First-principles data

According to r²SCAN, tetragonal V3Cr2Co in P4/mmm has a net magnetic moment μ of 0.07 μB/atom.

According to r²SCAN, BaCa2MgSi2O8 in P-3 has a splitting of the top two valence bands of 0.00 eV.

At the HSE level, Ba6PtTi5O18 in P3m1 shows a calculated E_gap of 3.54 eV.

At the r²SCAN level, orthorhombic PrMgRh in Pnma shows a bare intraband plasma frequency ħω_p of 3.54 eV, a minimum unscreened ħω_p over polarizations of 2.97 eV, a lowest bulk plasmon energy of 12.01 eV, a solar absorptance of an opaque sample of 40 %, a visible light transmission (VLT) through a 10 nm film of 20 % and a width of the hyperbolic frequency range of 0.00 eV.

According to r²SCAN, HfVO4F in C2/m has an elastic stiffness C46 of 10.7 GPa.

According to r²SCAN, Ca2Pd3Sn2 in R3m has an avg. Bader vol. (Ca) of 13.0 Å³, an avg. Bader vol. (Pd) of 23.0 Å³ and an avg. Bader vol. (Sn) of 27.3 Å³.

At the r²SCAN level, Sr3CaAu6Sn4 in R-3m (remark: metallic, and in good metals electrons carry most of the heat) shows a Pugh's ratio B/G of 2.95, a longitudinal elastic wave velocity (vl) of 2.99 km s⁻¹, a S-wave velocity VS of 1.45 km s⁻¹, a Debye-averaged speed of sound of 1.62 km s⁻¹, a Debye temperature (ΘD) of 166 K and a theoretical minimum κL of 0.39 W/(m·K).

At the r²SCAN+rVV10 level, monoclinic Na2PbPuSe4 in P2/m shows a Pu spin moment magnitude (with SOC) of 4.06 μ_B.

At the r²SCAN+rVV10 level, monoclinic PtIrTe4 in P2/m shows an ε2^inter(0.5 eV) of 12, an ε2^inter(0.75 eV) of 22, an ε2^inter(1 eV) of 28, an ε2^inter(1.25 eV) of 27, an ε2^inter(1.5 eV) of 25 and an ε2^inter(2 eV) of 21.

At the r²SCAN level, tetragonal Y2MgPt3Si4 in P-4m2 shows a R at λ = 450 nm of 43 %, a R at λ = 550 nm of 42 %, a R at λ = 633 nm of 45 % and a R at λ = 650 nm of 44 %.

At the r²SCAN level, triclinic LiNp4O12 in P-1 shows a hole mass 5° off [101] of 20 m0 and a hole mass 5° off [110] of 20 m0.

According to r²SCAN shifted to the HSE06 gap, monoclinic Li2Ag2HgF6 in C2/m has a n(0) of 1.71, an optical permittivity ε_opt of 2.91, a n at 589 nm of 1.75, a birefringence Δn at long wavelengths of 0.068, a Δn at 589 nm of 0.088 and a threshold energy for direct absorption of 1 per micrometer of 3.21 eV.

At the r²SCAN level, rhombohedral Mo3Mn3Si2 in R32 shows an avg. Bader vol. (Mo) of 14.9 Å³, an avg. Bader vol. (Mn) of 11.1 Å³ and an avg. Bader vol. (Si) of 14.8 Å³.

According to r²SCAN, monoclinic Hf3CuGa3 in C2/m has a Fermi-level density of states g(EF) in the presence of SOC of 0.62 per eV per atom.

At the r²SCAN level, LaPdP in P63/mmc shows a Re(ε) at 633 nm of 11 and an imaginary dielectric function ε2(633 nm) of 22.

According to r²SCAN, tetragonal LaVSi in P4/nmm has a V–Si nearest-neighbor distance of 2.52 angstrom and a La–Si nearest-neighbor distance of 3.06 angstrom.

According to r²SCAN+U, hexagonal CsV3F9 in P6/mmm has a V local moment of 1.79 μ_B.

At the r²SCAN level, orthorhombic NiAl2S4 in Imma shows a bulk elastic modulus of 92 GPa.

According to r²SCAN+rVV10, tetragonal Cs3KPo2 in P-4m2 has a formation energy per atom of -1.08 eV atom⁻¹.

According to r²SCAN, monoclinic AgZn3(CO3)4 in C2 has an elastic stiffness C44 of 34.2 GPa, an elastic stiffness C55 of 56.1 GPa, an elastic stiffness C66 of 49.8 GPa, an elastic stiffness C15 of -24.6 GPa, an elastic stiffness C25 of -21.8 GPa and an elastic stiffness C35 of -30.1 GPa.

According to r²SCAN, monoclinic Zr2Au in C2/m has a mean ε2 over 800–2500 nm (interband only, no Drude term) of 42.

According to r²SCAN, tetragonal Rb2NaHoF6 in I4/m has an avg. Bader vol. (Rb) of 25.4 Å³, an avg. Bader vol. (Na) of 7.8 Å³, an avg. Bader vol. (Ho) of 12.6 Å³ and an avg. Bader vol. (F) of 16.5 Å³.

At the r²SCAN level, tetragonal TaCo4Al3 in I4/mmm shows an ε2^inter(0.5 eV) of 27, an ε2^inter(0.75 eV) of 23, an ε2^inter(1 eV) of 19, an ε2^inter(1.25 eV) of 19, an ε2^inter(1.5 eV) of 21 and an ε2^inter(2 eV) of 15.

At the r²SCAN+rVV10 level, monoclinic K2H4TeO6 in C2/c shows a conduction-band effective mass of 0.59 m0.